## Hf3Be4C5 (R-3m)
DFT (r2SCAN) results
ω_log (r2SCAN): 44.3 meV
λ_ep⟨(ħω)²⟩ with the r²SCAN functional: 680 meV²

## V4Be2C5 (P-3m1)
DFT (r2SCAN) results
ω_log (r2SCAN): 29.3 meV
r2SCAN London penetration depth λ_L in the clean limit: 67 nm
ξ_clean (r²SCAN): 89 nm
spread of SC gap Δ(k) over the FS, r2SCAN: 57 %
λ_ep⟨(ħω)²⟩ with the r²SCAN functional: 862 meV²
thermodynamic critical field H_c at 0 K: 43 mT